Simulation summary

r2SCAN+rVV10 gives rhombohedral Br8In3PbTl3 (space group R-3m) an In 5s orbital occupancy per atom of 1.9, an occupied In 5s band center relative to the valence band maximum of -2.69 eV, an In 5p orbital occupancy per atom of 0.8, a Br 4p orbital occupancy per atom of 5.4 and an occupied Br 4p band center relative to the valence band maximum of -2.72 eV.

DFT-r2SCAN gives BaPb (space group Cmcm) a Ba 5p orbital occupancy per atom of 5.9, an occupied Ba 5p band centre relative to EF of -14.45 eV, a Pb 6s orbital occupancy per atom of 1.7, an occupied Pb 6s band centre relative to EF of -8.48 eV, a Pb 6p orbital occupancy per atom of 3.5 and an occupied Pb 6p band centre relative to EF of -1.69 eV.

r2SCAN+rVV10 predicts that orthorhombic ordered Sn0.5Ge0.5Te (space group Pnma) has a Sn 5s orbital occupancy per atom of 1.8, an occupied Sn 5s band center relative to the valence band maximum of -6.37 eV, a Sn 5p orbital occupancy per atom of 2.0, a Ge 4s orbital occupancy per atom of 1.9, an occupied Ge 4s band center relative to the valence band maximum of -7.51 eV and a Ge 4p orbital occupancy per atom of 2.2.

DFT-r2SCAN gives wadeite-type O9Rb2Si3Sn a Si 3p orbital occupancy per atom of 0.9, an occupied Si 3p band center relative to the valence band maximum of -4.31 eV, an O 2p orbital occupancy per atom of 5.2 and an occupied O 2p band center relative to the valence band maximum of -2.49 eV.

r2SCAN+rVV10 gives monoclinic PdC6N2H18Cl2 (space group C2/m) a N 2p orbital occupancy per atom of 4.0, an occupied N 2p band center relative to the valence band maximum of -5.97 eV, a H 1s orbital occupancy per atom of 0.7, an occupied H 1s band center relative to the valence band maximum of -5.43 eV, a Pd 4d orbital occupancy per atom of 8.8 and an occupied Pd 4d band center relative to the valence band maximum of -1.29 eV.

DFT-r2SCAN predicts that cubic AuInNiPd (space group F-43m) has a Ni 3d orbital occupancy per atom of 9.0, an occupied Ni 3d band centre relative to EF of -1.23 eV, a Pd 4d orbital occupancy per atom of 9.4, an occupied Pd 4d band centre relative to EF of -3.11 eV, an Au 5d orbital occupancy per atom of 9.7 and an occupied Au 5d band centre relative to EF of -4.69 eV.

r2SCAN+rVV10 predicts that cubic Cl6Cs2Po (space group Fm-3m) has a Cs 5p orbital occupancy per atom of 6.0, an occupied Cs 5p band center relative to the valence band maximum of -6.20 eV, a Po 6p orbital occupancy per atom of 2.5, a Cl 3p orbital occupancy per atom of 5.5 and an occupied Cl 3p band center relative to the valence band maximum of -1.49 eV.

DFT-r2SCAN predicts that tetragonal ordered NiGa0.75Al0.25 (space group P4/mmm) has a Ni 3d orbital occupancy per atom of 8.9, an occupied Ni 3d band centre relative to EF of -2.25 eV, a Ga 4s orbital occupancy per atom of 1.1, an occupied Ga 4s band centre relative to EF of -7.90 eV, a Ga 4p orbital occupancy per atom of 2.4 and an occupied Ga 4p band centre relative to EF of -4.79 eV.

r2SCAN+U predicts that triclinic CrO6V2 (space group P-1) has a Cr 3d orbital occupancy per atom of 4.0, an occupied Cr 3d band center relative to the valence band maximum of -3.06 eV, a V 3d orbital occupancy per atom of 2.9, an occupied V 3d band center relative to the valence band maximum of -4.51 eV, an O 2p orbital occupancy per atom of 4.8 and an occupied O 2p band center relative to the valence band maximum of -4.14 eV.

r2SCAN+rVV10 gives tetragonal Au4Bi2SbSn (space group I4/mmm) a Sb 5p orbital occupancy per atom of 3.4 and an occupied Sb 5p band centre relative to EF of -3.35 eV.

r2SCAN+rVV10 predicts that orthorhombic AsRhSr2 (space group Amm2) has a Rh 4d orbital occupancy per atom of 8.9, an occupied Rh 4d band centre relative to EF of -1.92 eV, an As 4s orbital occupancy per atom of 1.7, an occupied As 4s band centre relative to EF of -11.05 eV, an As 4p orbital occupancy per atom of 4.4 and an occupied As 4p band centre relative to EF of -3.05 eV.

DFT-r2SCAN predicts that tetragonal Ag2LiS4V (space group I-42m) has an Ag 4d orbital occupancy per atom of 9.7, an occupied Ag 4d band center relative to the valence band maximum of -3.42 eV, a V 3d orbital occupancy per atom of 3.7, an occupied V 3d band center relative to the valence band maximum of -2.81 eV, a S 3p orbital occupancy per atom of 4.8 and an occupied S 3p band center relative to the valence band maximum of -2.90 eV.

DFT-r2SCAN gives monoclinic BaCu2Zn2 (space group C2/c) a Ba 5p orbital occupancy per atom of 6.0, an occupied Ba 5p band centre relative to EF of -14.01 eV, a Cu 3d orbital occupancy per atom of 9.8, an occupied Cu 3d band centre relative to EF of -3.13 eV, a Zn 3d orbital occupancy per atom of 10 and an occupied Zn 3d band centre relative to EF of -7.41 eV.

r2SCAN+rVV10 gives monoclinic Ba2LaTe3 (space group C2/m) a Ba 5p orbital occupancy per atom of 6.0, an occupied Ba 5p band centre relative to EF of -14.62 eV, a La 5d orbital occupancy per atom of 2.1, a La 4f orbital occupancy per atom of 0.2, an occupied La 4f band centre relative to EF of -2.61 eV and a Te 5s orbital occupancy per atom of 1.8.

r2SCAN+rVV10 gives triclinic C24H22Cu2I2N4 (space group P-1) a C 2p orbital occupancy per atom of 2.7, an occupied C 2p band center relative to the valence band maximum of -6.16 eV, an I 5p orbital occupancy per atom of 5.5 and an occupied I 5p band center relative to the valence band maximum of -2.74 eV.

DFT-r2SCAN predicts that rhombohedral InO12P3Zr2 (space group R-3c) has an In 5s orbital occupancy per atom of 1.9, an occupied In 5s band center relative to the valence band maximum of -0.86 eV, an In 5p orbital occupancy per atom of 0.4, an occupied In 5p band center relative to the valence band maximum of -3.52 eV, a Zr 4d orbital occupancy per atom of 1.7 and an occupied Zr 4d band center relative to the valence band maximum of -4.65 eV.